titanium aluminide in No. 164, (10-10) slab, slab thickness = 10.2 Å; GGA-PBE; surface formation energy: 1.5 J/m^2
sodium lanthanum oxide in No. 166, (11-20) slab, slab thickness = 7.2 Å; r²SCAN; surface formation energy: 1.1 J/m^2
hexagonal palladium silicide, (10-10) slab, slab thickness = 11.3 Å; GGA-PBE; surface formation energy: 1.4 J/m^2
InGaN2 in Cm, (010) surface, 8.4 Å film; RPBE (remark: doubtful: it includes the strain energy of another functional's geometry); surface formation energy: 1.4 J/m^2
pyrite-type palladium diantimonide, (001) slab, slab thickness = 12.9 Å; GGA-PBE (remark: doubtful: it includes the strain energy of another functional's geometry); surface formation energy: 0.6 J/m^2
Zr2Ga in I4/mcm, (101) surface, 10.5 Å film; DFT-LDA (remark: doubtful: it includes the strain energy of another functional's geometry); surface formation energy: 2.0 J/m^2
anti-K2NiF4-type Ca4As2O, (100) slab, slab thickness = 9.0 Å; r2SCAN+rVV10; surface formation energy: 1.1 J/m^2
cobalt aluminide in No. 166, (10-10) slab, slab thickness = 6.2 Å; GGA-PBEsol; surface formation energy: 1.7 J/m^2
tetragonal thallium indium diselenide, (101) slab, slab thickness = 7.8 Å; MACE-MPA-0 (machine-learned potential); surface formation energy: 0.3 J/m^2
ordered Sc0.5In0.5N in No. 12, (010) slab, slab thickness = 8.0 Å; DFT-LDA; surface formation energy: 2.5 J/m^2
Al5PAs3Sb in R3m, (11-20) surface, 8.1 Å film; revTPSS (remark: doubtful: it includes the strain energy of another functional's geometry); surface formation energy: 0.7 J/m^2
gamma-magnesium silver antimonide, (110) slab, slab thickness = 11.4 Å; GGA-PBEsol; surface formation energy: 0.7 J/m^2
B3 aluminum arsenide, (110) slab, slab thickness = 6.1 Å; GGA-PBE; surface formation energy: 0.8 J/m^2
ordered W0.5Mo0.5Si2 in No. 12, (100) slab, slab thickness = 11.8 Å; SevenNet-0 (machine-learned potential); surface formation energy: 1.2 J/m^2
half-Heusler YNiBi, (110) slab, slab thickness = 6.8 Å; r²SCAN; surface formation energy: 1.2 J/m^2
ordered In0.5Al0.5Bi in No. 38, (010) slab, slab thickness = 12.1 Å; r²SCAN; surface formation energy: 0.3 J/m^2
PdSn4 in No. 68, (110) slab, slab thickness = 8.4 Å; r²SCAN (remark: doubtful: it includes the strain energy of another functional's geometry); surface formation energy: 0.5 J/m^2
SnSi3CGe3 in No. 8, (010) slab, slab thickness = 3.8 Å; PET-OMAD-S (machine-learned potential); surface formation energy: 1.0 J/m^2
Na2Te in Fm-3m, (110) surface, 15.5 Å film; PET-OMat-S (machine-learned potential); surface formation energy: 0.3 J/m^2
ZrO2 in P42/nmc, (101) surface, 5.9 Å film; r2SCAN+D3(BJ); surface formation energy: 1.4 J/m^2; vs experiment: ZrO2 (tetragonal, P42/nmc): mean surface energy 0.9 J/m² (nanostructure, surface enthalpy, nanocrystalline samples, area from XRD crystallite size, oxide melt solution calorimetry)
cuprite (cuprous oxide), (111) slab, slab thickness = 4.9 Å; GGA-PBE; surface formation energy: 0.9 J/m^2
TiNbO4 in No. 44, (100) slab, slab thickness = 3.9 Å; MACE-MPA-0 (machine-learned potential); surface formation energy: 0.4 J/m^2
WMo2 in No. 12, (010) slab, slab thickness = 6.6 Å; EAM (force field); surface formation energy: 2.3 J/m^2
L12 NbCo3 in Pm-3m, (111) surface, 8.3 Å film; SevenNet-l3i5 (machine-learned potential); surface formation energy: 1.8 J/m^2